crystal	space group	case	functional	remark	result
inverse Heusler GaFeMn<sub>2</sub>(110) surface	F-43m, #216	slab thickness = 6.0 Å	BEEF-vdW	doubtful	density of electronic states g(E) within roughly 0.2 eV on either side of the Fermi level 1.265 states/eV per atom; spin polarization around the Fermi energy 8.25 %; maximum spin magnetic moment on a single atom 3.136 μB
In<sub>4</sub>BaSb<sub>2</sub>	C2/m, #12	-	r2SCAN	-	density of electronic states g(E) within roughly 0.2 eV on either side of the Fermi level 0.267 states/eV per atom
Fe2AlSi	P4/mmm	-	HISS	-	density of electronic states g(E) within roughly 0.2 eV on either side of the Fermi level 0.230 states/eV per atom; average electron speed at the Fermi level 6.762 10⁵ m/s
Al<sub>4</sub>Cr<sub>3</sub>(100) surface	I4/mmm, #139	slab thickness = 6.0 Å	r2SCAN	doubtful: the cells may be in different spin or electronic states, so their differences needn't come from the stated change	density of electronic states g(E) within roughly 0.2 eV on either side of the Fermi level 0.640 states/eV per atom; spin polarization around the Fermi energy -0.70 %
CuTlF<sub>3</sub>	I4/mcm, #140	-	r2SCAN	-	density of electronic states g(E) within roughly 0.2 eV on either side of the Fermi level 0.253 states/eV per atom
V3Al	Fm-3m	-	PBEsol	-	density of electronic states g(E) within roughly 0.2 eV on either side of the Fermi level 0.925 states/eV per atom; average electron speed at the Fermi level 1.459 10⁵ m/s
Al<sub>3</sub>Au<sub>2</sub>RhHf<sub>3</sub>(10-10) surface	P-62m, #189	slab thickness = 5.8 Å	MS-B86bl	-	density of electronic states g(E) within roughly 0.2 eV on either side of the Fermi level 0.788 states/eV per atom
RuIr2Co	P4/mmm	(110) surface, 3.8 Å film	r2SCAN	-	density of electronic states g(E) within roughly 0.2 eV on either side of the Fermi level 0.843 states/eV per atom; spin polarization around the Fermi energy 10.01 %; maximum spin magnetic moment on a single atom 2.063 μB
Al<sub>12</sub>Ti(001) surface	Im-3, #204	slab thickness = 3.8 Å	PBEsol	-	density of electronic states g(E) within roughly 0.2 eV on either side of the Fermi level 0.782 states/eV per atom
In<sub>4</sub>Rh(001) surface	P4/mmm, #123	slab thickness = 12.0 Å	HSE06	doubtful	density of electronic states g(E) within roughly 0.2 eV on either side of the Fermi level 0.377 states/eV per atom
TaHf<sub>2</sub>Si<sub>2</sub>	-	(100) thin film, ~14 Å thick, indexed on the ordered crystal's axes	HSE06	-	density of electronic states g(E) within roughly 0.2 eV on either side of the Fermi level 0.492 states/eV per atom
CuSr<sub>2</sub>Si(11-20) surface	R3m, #160	slab thickness = 6.2 Å	r2SCAN	-	density of electronic states g(E) within roughly 0.2 eV on either side of the Fermi level 0.488 states/eV per atom
Ru<sub>3</sub>Cr(0001) surface	P6<sub>3</sub>/mmc, #194	slab thickness = 8.4 Å	WC	-	density of electronic states g(E) within roughly 0.2 eV on either side of the Fermi level 1.083 states/eV per atom
Ga<sub>3</sub>NiCo<sub>2</sub>	P4/mmm, #123	-	r2SCAN	-	density of electronic states g(E) within roughly 0.2 eV on either side of the Fermi level 0.449 states/eV per atom
ordered Sr<sub>1.5</sub>Ca<sub>0.5</sub>Zn(110) surface	P4/mmm, #123	slab thickness = 5.5 Å	r2SCAN	doubtful	density of electronic states g(E) within roughly 0.2 eV on either side of the Fermi level 0.869 states/eV per atom
Ag<sub>6</sub>CaSr<sub>2</sub>	-	(10-10) thin film, thickness ≈ 7 Å, indexed as {11-20} in the underlying hexagonal cell, Au substituted for the outermost Ag	HSE06	-	density of electronic states g(E) within roughly 0.2 eV on either side of the Fermi level 0.236 states/eV per atom